formula & space group & case & theory & remark & result \\
\hline
fluorinated α-Al2O3(1-102), with 8.2 terminal F and 8.2 bridging F per nm² & - & surface O atom (bonded to 3 Al; 2.4 Å below the adsorbate-free surface's top heavy atom) beside reacted HfCl4 (split into Cl3Hf (on F) and Cl (on Al)), coverage 0.82 per nm² & r2SCAN+rVV10 & the surface is metastable, as it has a lower form; other products may be lower & minimum bond distance r_min(O–Al) 1.77 Å; longest O-Al bond distance 1.84 Å \\
P vacancy with added H near the interface of pseudomorphic In₀.₅Ga₀.₅As on InP(001) & - & 2.3 Å into the InP from interface 1 & HSE06 hybrid DFT & one site in one model & spin-only total magnetic moment of the supercell, charge state +2 0.00 μB; nearest-neighbor distance of the H atom, to In, charge state +2 2.039 Å; partial charge of the hydrogen atom from intrinsic atomic orbitals, charge state +2 -0.18 e \\
Mg adatom on a freestanding 2H-MoTe₂ monolayer & - & - & r2SCAN+rVV10 & not checked against measurements & neutral-defect formation energy with μ_Mg from hcp Mg 1.47 eV \\
amorphous indium zinc oxide with an atomic In:Zn ratio of 1:3 & - & O atom (bonded to 1 In and 3 Zn; 3.11 Å from the defect) at an O vacancy holding one H (charge +1; as H on metal; the missing O was bonded to 4 Zn; nearest metals Zn at 1.9 Å, Zn at 2.0 Å, Zn at 2.1 Å, Zn at 2.7 Å and Zn at 3.4 Å) & HSE06 on r2SCAN geometries & such values missed their lab check; a learned potential made the glass & ¹⁷O quadrupole coupling C_Q (eQV_zz/h) -3.29 MHz \\
rutile SnO2 & P42/mnm & Nb on Sn's site next to a vacancy of Sn, charge -2, spin 1/2, about C1 symmetry, nucleus: O with 3 Sn at 2.07 to 2.08 Å, 2.62 Å from the atom with the most spin & DD-PBE0 on HSE06 geometries & - & a_iso(¹⁷O) -12.9 MHz; ¹⁷O dipolar hyperfine coupling T (A∥ = a_iso + 2T) -12.0 MHz; ¹⁷O quadrupole coupling constant 5.79 MHz; Voronoi spin population of the atom 0.064 electrons \\
monoclinic ZrO₂ & - & Ga–C defect pair (Ga_{Zr}–C_{O}), charge +2, at a 3-fold site of O, C1 symmetry, local vibrational mode: the 2nd highest of 2, mainly a stretch of O-C & r2SCAN meta-GGA & its lab check passed, but had no case like this & harmonic isotope shift ν(¹³C) − ν(¹²C) for substitution of the defect C atom -28.6 1/cm; harmonic isotopic shift on replacing ¹⁶O with ¹⁸O at a site 1.34 Å from the defect's C -20.1 1/cm \\
(111) surface of iridium with 25% of its fcc hollows occupied by oxygen in a 2×2 superstructure & - & O atom (bonded to N) of intact adsorbed Co(CO)3(NO), coverage 0.98 per nm² & r2SCAN ΔSCF on r2SCAN+rVV10 geometries & its lab check passed, but had no case like this; partly dissociated, with a bond stretched by over 18%; at best metastable, as a reacted form is lower & O 1s BE (vs. EF, one-point calibration to experiment) 531.09 eV \\
clean (10-10)-oriented AlN surface & - & Si atom (in C5H16NSi2; bonded to N and 2 C, and to N of the surface) of reacted SiMe3(NHSiMe3) (split into C5H16NSi2 (on Al and N) and CH3 (on Al)), coverage 0.59 per nm² & PBEsol ΔSCF on r2SCAN+rVV10 geometries & not checked against measurements; other products may be lower & Si 2p3/2 core-level shift relative to Si bonded to N and 3 C in gas-phase SiMe3(NHSiMe3) 0.33 eV \\
Ti-doped Ir(111)/bcc Ta(110) coincidence interface & - & one solute atom per 0.77 nm², matched at 6:5 surface cells, rotated by 19.5°, Ta strained by 0.8% and -1.3% & r2SCAN meta-GGA & not checked against measurements; an idealized interface, with no sites tried inside the Ta & solute binding energy at the most stable site relative to a substitutional site in bulk Ir, negative if bound 0.12 eV \\
In-Ga-Zn oxide (amorphous, 1:3:6 metal atomic ratio) & - & O atom (bonded to 1 Ga and 3 Zn; to 1 Ga and 2 Zn without the defect; 2.90 Å from the defect) at an O vacancy (charge +2; the missing O was bonded to 1 Ga and 3 Zn; nearest metals Zn at 2.0 Å, Zn at 2.5 Å, Zn at 2.8 Å, Zn at 2.8 Å and Ga at 3.0 Å) & LAK on r2SCAN geometries & such values missed their lab check; a learned potential made the glass; includes a lasting rearrangement of the glass & ¹⁷O quadrupole coupling C_Q (eQV_zz/h) -2.57 MHz \\
monoclinic HfO2 & P21/c & Sr on Hf's site next to Ta on Hf's site, charge 0, spin 1/2, about C1 symmetry, nucleus: O with 1 O at 2.08 Å and 4 Hf at 2.19 to 2.46 Å, 2.08 Å from the atom with the most spin & DD-PBE0 on HSE06 geometries & - & a_iso(¹⁷O) -78.0 MHz; ¹⁷O dipolar hyperfine coupling T (A∥ = a_iso + 2T) -68.8 MHz; ¹⁷O quadrupole coupling constant -6.36 MHz; Voronoi spin population of the atom 0.420 electrons \\
N diffusion in bulk Cu & - & - & r2SCAN meta-GGA & this method missed its lab check & activation enthalpy of diffusion, including any defect formation enthalpy 1.08 eV \\